Computed values

monoclinic Al2 N6 W3 (Cm) was studied in DFT-r2SCAN, where its crystallographic density D<sub>x</sub> equals 10.46 g/cm^3, its energy relative to competing phases equals 232 meV atom⁻¹ and its cohesive energy E<sub>c</sub> equals 6.18 eV atom⁻¹.

Within DFT-r2SCAN, hexagonal Al1 Nb1 Pt1 (P-62m) is found to have a crystallographic density D<sub>x</sub> of 10.59 g/cm^3, a cohesive energy E<sub>c</sub> of 5.96 eV atom⁻¹ and an electronic DOS g(E<sub>F</sub>) of 0.423 per eV per atom.

PdTiF6 (R-3) was studied in DFT-r2SCAN, where its crystallographic density D<sub>x</sub> equals 4.12 g/cm^3, its energy relative to competing phases equals -34 meV atom⁻¹ and its cohesive energy E<sub>c</sub> equals 4.58 eV atom⁻¹.

cubic N1 Ni2 W3 (P4<sub>1</sub>32) was studied in DFT-r2SCAN, where its crystallographic density D<sub>x</sub> equals 15.60 g/cm^3, its energy relative to competing phases equals -1 meV atom⁻¹, its cohesive energy E<sub>c</sub> equals 6.52 eV atom⁻¹ and its electronic DOS g(E<sub>F</sub>) equals 0.39 per eV per atom.

Measurements on PbPtF6 (BaGeF6 type, R-3m) find a density of 7.98 g/cm³ (powder). PbPtF6 (R-3) was studied in r2SCAN+rVV10, where its crystallographic density D<sub>x</sub> equals 8.39 g/cm^3, its energy relative to competing phases equals -145 meV atom⁻¹ and its cohesive energy E<sub>c</sub> equals 3.85 eV atom⁻¹.

Within DFT-r2SCAN, ReOsB3 (P63mc) is found to have a crystallographic density D<sub>x</sub> of 14.16 g/cm^3, an energy relative to competing phases of 21 meV atom⁻¹, a cohesive energy E<sub>c</sub> of 7.21 eV atom⁻¹ and an electronic DOS g(E<sub>F</sub>) of 0.20 per eV per atom.

hexagonal C6 In4 Ti9 (P6<sub>3</sub>/mmc) was studied in DFT-r2SCAN, where its crystallographic density D<sub>x</sub> equals 6.02 g/cm^3, its energy relative to competing phases equals 10 meV atom⁻¹, its cohesive energy E<sub>c</sub> equals 5.96 eV atom⁻¹ and its electronic DOS g(E<sub>F</sub>) equals 0.32 per eV per atom.

Within DFT-r2SCAN, monoclinic Ca1 Cu2 La1 Si3 Sr1 Zn1 (C2/m) is found to have a crystallographic density D<sub>x</sub> of 4.63 g/cm^3, an energy relative to competing phases of 21 meV atom⁻¹, a cohesive energy E<sub>c</sub> of 3.99 eV atom⁻¹ and an electronic DOS g(E<sub>F</sub>) of 0.23 per eV per atom.

Within DFT-r2SCAN, Ba3Ca3Au2Si (P-62m) is found to have a crystallographic density D<sub>x</sub> of 5.26 g/cm^3, an energy relative to competing phases of 95 meV atom⁻¹, a cohesive energy E<sub>c</sub> of 3.14 eV atom⁻¹ and an electronic DOS g(E<sub>F</sub>) of 0.87 per eV per atom.

Within r2SCAN+U, triclinic Cu1 Gd3 O6 (P-1) is found to have a crystallographic density D<sub>x</sub> of 7.84 g/cm^3 and an energy relative to competing phases of 27 meV atom⁻¹.

Experiment gives Mg3V2O8 (Cmce) a density of 3.473 g/cm³ (orthorhombic, calculated crystallographic density). orthorhombic magnesium orthovanadate (Cmce) was studied in r2SCAN+U, where its crystallographic density D<sub>x</sub> equals 3.51 g/cm^3 and its energy relative to competing phases equals -28 meV atom⁻¹.

Na2GaAlO4 (I-4) was studied in DFT-r2SCAN, where its crystallographic density D<sub>x</sub> equals 3.44 g/cm^3, its energy relative to competing phases equals 13 meV atom⁻¹ and its cohesive energy E<sub>c</sub> equals 4.92 eV atom⁻¹.

Within DFT-r2SCAN, cubic In1 Os2 Ta1 (Fm-3m) is found to have a crystallographic density D<sub>x</sub> of 17.37 g/cm^3, an energy relative to competing phases of 71 meV atom⁻¹, a cohesive energy E<sub>c</sub> of 6.74 eV atom⁻¹ and an electronic DOS g(E<sub>F</sub>) of 0.03 per eV per atom.

Within r2SCAN+rVV10, monoclinic Mg7 Sc14 Se4 Te28 Ti2 (Cm) is found to have a crystallographic density D<sub>x</sub> of 4.76 g/cm^3, an energy relative to competing phases of 39 meV atom⁻¹ and a cohesive energy E<sub>c</sub> of 4.23 eV atom⁻¹.

FeInV2O8 (C2/m) was studied in r2SCAN+U, where its crystallographic density D<sub>x</sub> equals 4.35 g/cm^3 and its energy relative to competing phases equals 2 meV atom⁻¹.

Within r2SCAN+rVV10, trigonal C<sub>4</sub>H (P-3m1) is found to have a crystallographic density D<sub>x</sub> of 2.75 g/cm^3, an energy relative to competing phases of 61 meV atom⁻¹ and a cohesive energy E<sub>c</sub> of 6.64 eV atom⁻¹.

monoclinic Bi1 Hf2 In1 O16 Ti4 (P2/c) was studied in r2SCAN+rVV10, where its crystallographic density D<sub>x</sub> equals 7.06 g/cm^3, its energy relative to competing phases equals 30 meV atom⁻¹ and its cohesive energy E<sub>c</sub> equals 6.47 eV atom⁻¹.

Within r2SCAN0, cubic Mg16 O32 Si7 Th1 (P-43m) is found to have a crystallographic density D<sub>x</sub> of 4.09 g/cm^3 and an energy relative to competing phases of 82 meV atom⁻¹.

Within DFT-r2SCAN, orthorhombic K1 Li2 P1 (Pmmn) is found to have a crystallographic density D<sub>x</sub> of 1.61 g/cm^3, an energy relative to competing phases of -14 meV atom⁻¹ and a cohesive energy E<sub>c</sub> of 2.51 eV atom⁻¹.

Within DFT-r2SCAN, cubic Fe2 Rh1 Ru1 (Fm-3m) is found to have a crystallographic density D<sub>x</sub> of 9.77 g/cm^3, an energy relative to competing phases of 55 meV atom⁻¹, a cohesive energy E<sub>c</sub> of 5.35 eV atom⁻¹ and an electronic DOS g(E<sub>F</sub>) of 0.34 per eV per atom.

monoclinic Ca1 Cd2 Mg1 S4 (Pc) was studied in r2SCAN+rVV10, where its crystallographic density D<sub>x</sub> equals 3.38 g/cm^3, its energy relative to competing phases equals 107 meV atom⁻¹ and its cohesive energy E<sub>c</sub> equals 3.71 eV atom⁻¹.

Y3InS (Pnma) was studied in r2SCAN+rVV10, where its crystallographic density D<sub>x</sub> equals 5.29 g/cm^3, its energy relative to competing phases equals 12 meV atom⁻¹, its cohesive energy E<sub>c</sub> equals 4.99 eV atom⁻¹ and its electronic DOS g(E<sub>F</sub>) equals 0.57 per eV per atom.

As measured, Cr2WO6 (P42/mnm) has a density of 6680 kg/m³. Within DFT-r2SCAN, trirutile Cr<sub>2</sub>WO<sub>6</sub> is found to have a crystallographic density D<sub>x</sub> of 6.85 g/cm^3, an energy relative to competing phases of -14 meV atom⁻¹ and a cohesive energy E<sub>c</sub> of 5.95 eV atom⁻¹.

Tb6ThSe8 (C2/m) was studied in DFT-r2SCAN, where its crystallographic density D<sub>x</sub> equals 7.83 g/cm^3, its energy relative to competing phases equals 13 meV atom⁻¹ and its electronic DOS g(E<sub>F</sub>) equals 0.46 per eV per atom.